Computed values

Task: estimate the PBE0-D3(BJ)//ωB97X-D3(BJ) result for the gas-phase reaction Hf(CH3O)(MeCp)2(CH3) + SiH3NHSiH3 → Hf(N(SiH3)2)(CH3O)(MeCp)(CH3) + MeCpH (second reactant: a molecular model of an imide bridge; surface modeled: silicon nitride; MeCpH: 1-methylcyclopentadiene) (remark: not checked against measurements).
Answer: activation enthalpy at 298 K (from separated reactants, singlet path) 98.9 kJ/mol

Task: estimate the r²SCAN-D4//ωB97X-D3(BJ) result for the gas-phase reaction MoO2Br2 + SiF(OSiH3)3 → MoO(OSi(OSiH3)3)Br2F (second reactant: a molecular model of a fluoride; surface modeled: silica) (remark: not checked against measurements; part of the path wasn't followed, so the barrier may be higher).
Answer: activation enthalpy at 298 K (from separated reactants, singlet path) 72.8 kJ/mol

Q: What does r²SCAN-D4//ωB97X-D3(BJ) give for the gas-phase abstraction IrF6 + H → IrF5 + HF (remark: the same calculation in ωB97M-V missed its lab check on activation energies; spin-contaminated; part of the path wasn't followed, so the barrier may be higher; strong spin-orbit coupling is left out)?
A: The activation enthalpy at 298 K (from separated reactants, triplet path) is -18.8 kJ/mol.

Q: What does PBE0-D3(BJ)//ωB97X-D3(BJ) give for Al(CH$_3$)$_2$Cl + SiH$_2$Cl$_2$ → AlH(CH$_3$)Cl + SiHCl$_2$CH$_3$ (gas-phase ligand exchange) (remark: not checked against measurements)?
A: The activation enthalpy at 298 K (from separated reactants, singlet path) is 62.8 kJ/mol.

Q: What does PBE0-D3(BJ) give for the gas-phase reaction Ta(nBu)Cl4 → TaHCl4 + C4H8 (C4H8: 1-butene) (remark: not checked against measurements; the saddle lies below the separated products)?
A: The activation enthalpy at 298 K (one step) is 92.0 kJ/mol and the activation entropy at 298 K and 1 bar (one step) is -12 J/(mol K).

Task: estimate the r²SCAN-D4//PBE0-D3(BJ) result for the gas-phase reaction SbH2(NEtMe) → SbH + HNEtMe (remark: not checked against measurements; the products need a change of spin).
Answer: activation enthalpy at 298 K (one step) 149.8 kJ/mol

Q: What does PBE0-D3(BJ) give for the gas-phase reaction TiCp(NMe2)3 + H2 → TiH(NMe2)3 + CpH (remark: not checked against measurements)?
A: The activation enthalpy at 298 K (one step, from separated reactants) is 177.7 kJ/mol and the activation entropy at 298 K and 1 bar (one step, from separated reactants) is -107 J/(mol K).

Q: What does PW6B95-D3(BJ)//ωB97X-D3(BJ) give for the gas-phase reaction SiCl3(CH2CH2CH3) + cyclo[OSiH2OSiH2OSiH2] → SiCl2(CH2CH2CH3)(OSiH2OSiH2OSiH2Cl) (second reactant: a molecular model of a siloxane ring of three Si; surface modeled: silica) (remark: not checked against measurements; part of the path wasn't followed, so the barrier may be higher)?
A: The activation enthalpy at 298 K (from separated reactants, singlet path) is 106.4 kJ/mol.

Q: What does CCSD(T)//PBE0-D3(BJ) give for the gas-phase reaction AlH2Cl → AlH + HCl (remark: not checked against measurements)?
A: The activation enthalpy at 298 K (one step) is 301.3 kJ/mol.

Q: What does ωB97M-V//ωB97X-D3(BJ) give for the gas-phase reaction CH3CH2SH + Si(NH2)(OSiH3)3 → NH3 + Si(OSiH3)3(SCH2CH3) (second reactant: a molecular model of an amino group on oxide; surface modeled: silicon oxynitride) (remark: not checked against measurements)?
A: The activation enthalpy at 298 K (from separated reactants, singlet path) is 97.3 kJ/mol.

Task: estimate the PBE0-D3(BJ) result for the gas-phase reaction ZrEt4 + H2S → ZrEt3(SH) + C2H6 (remark: not checked against measurements; the barrier from the reactants' complex may be much higher).
Answer: activation enthalpy at 298 K (one step, from separated reactants) -6.8 kJ/mol and activation entropy at 298 K and 1 bar (one step, from separated reactants) -184 J/(mol K)

Task: estimate the RPBE//PBE0-D3(BJ) result for the gas-phase reaction BH2N(C(CH3)(NCH3))(CH3) → CH3NC(CH3)NCH2 + BH3 (remark: the same calculation in ωB97M-V missed its lab check on main-group barriers; the saddle lies below the separated products).
Answer: activation enthalpy at 298 K (one step) 132.0 kJ/mol

Task: estimate the PBE0-D3(BJ) result for the gas-phase reaction P(OtBu)3 + NH3 → P(NH2)(OtBu)2 + tBuOH (remark: not checked against measurements; the barrier from the reactants' complex may be much higher).
Answer: activation enthalpy at 298 K (one step, from separated reactants) 143.9 kJ/mol and activation entropy at 298 K and 1 bar (one step, from separated reactants) -163 J/(mol K)

Task: estimate the CCSD(T)//ωB97X-D3(BJ) result for BCl$_3$ + HN(CH$_3$)$_2$ → BCl$_2$N(CH$_3$)$_2$ + HCl (gas-phase protonolysis) (remark: the same calculation in ωB97M-V missed its lab check on activation energies).
Answer: activation enthalpy at 298 K (from separated reactants, singlet path) -8.8 kJ/mol

Q: What does ωB97M-V//ωB97X-D3(BJ) give for the gas-phase protolysis Ir(EtCp)(cod) + N2H4 → Ir(NH2NH)(cod) + EtCpH (EtCpH: 1-ethylcyclopentadiene, cod: 1,5-cyclooctadiene) (remark: this method missed its lab check on activation energies; the saddle lies below the separated products)?
A: The activation enthalpy at 298 K (from separated reactants, singlet path) is 136.6 kJ/mol.

Q: What does rev-vdW-DF2//PBE0-D3(BJ) give for the gas-phase reaction Mo((CH3)3CN)2(N(CH3)2)2 → Mo((CH3)3CN)2(CH3NCH2) + HN(CH3)2 (remark: the same calculation in ωB97M-V missed its lab check on main-group barriers; the saddle lies below the separated products)?
A: The activation enthalpy at 298 K (one step) is 151.1 kJ/mol.

Q: What does ωB97M(2)//PBE0-D3(BJ) give for the gas-phase reaction SbH2(vinyl) → SbH3 + C2H2 (remark: not checked against measurements)?
A: The activation enthalpy at 298 K (one step) is 318.3 kJ/mol.

Task: estimate the r²SCAN-D4//PBE0-D3(BJ) result for the gas-phase reaction TaF4(OEt) → TaF4(OH) + C2H4 (remark: not checked against measurements).
Answer: activation enthalpy at 298 K (one step) 207.4 kJ/mol

Q: What does PW6B95-D3(BJ)//ωB97X-D3(BJ) give for the gas-phase abstraction Mo(PhEt)2 + OH → Mo(cyclo[C(CHCH3)CHCHCHCHCH])(PhEt) + H2O (PhEt: ethylbenzene) (remark: the same calculation in ωB97M-V missed its lab check on activation energies)?
A: The activation enthalpy at 298 K (from separated reactants, doublet path) is -81.3 kJ/mol.

Task: estimate the PBE0-D3(BJ)//ωB97X-D3(BJ) result for the silyl-transfer reaction SiH$_3$N(CH$_3$)$_2$ + SiH$_4$ → Si$_2$H$_6$ + HN(CH$_3$)$_2$ in the gas phase (remark: not checked against measurements).
Answer: activation enthalpy at 298 K (from separated reactants, singlet path) 150.8 kJ/mol

Task: estimate the CCSD(T)//ωB97X-D3(BJ) result for SiBr$_4$ + SiH$_2$Cl$_2$ → SiBr$_3$Cl + SiH$_2$BrCl (gas-phase ligand exchange) (remark: not checked against measurements; its basis overbinds saddles with such heavy atoms, so the barrier is probably too low).
Answer: activation enthalpy at 298 K (from separated reactants, singlet path) 191.3 kJ/mol

Task: estimate the CCSD(T)//ωB97X-D3(BJ) result for the oxidative addition RhCl(CO)(g) + HI(g) → RhHClI(CO)(g) (remark: the same calculation in ωB97M-V missed its lab check on activation energies; its basis overbinds saddles with such heavy atoms, so the barrier is probably too low).
Answer: activation enthalpy at 298 K (from separated reactants, singlet path) -59.2 kJ/mol

Q: What does PBE0-D3(BJ)//ωB97X-D3(BJ) give for the gas-phase reaction HfCpCl3 + Si(NH2)4 → Hf(NHSi(NH2)3)CpCl2 + HCl (second reactant: a molecular model of an amino group; surface modeled: silicon nitride) (remark: not checked against measurements; the saddle lies below the separated products; another of the model's groups binds in the highest saddle, which may lie too low)?
A: The activation enthalpy at 298 K (from separated reactants, singlet path) is -11.2 kJ/mol.

Q: What does ωB97M-V//PBE0-D3(BJ) give for the gas-phase reaction ZnMe(NEtMe) → ZnMe(NHMe) + C2H4 (remark: not checked against measurements)?
A: The activation enthalpy at 298 K (one step) is 265.6 kJ/mol, the Gibbs energy of activation at 298 K and 1 bar (one step) is 265 kJ/mol, the Gibbs energy of activation at 500 K and 1 bar (one step) is 265 kJ/mol and the Gibbs energy of activation at 700 K and 1 bar (one step) is 265 kJ/mol.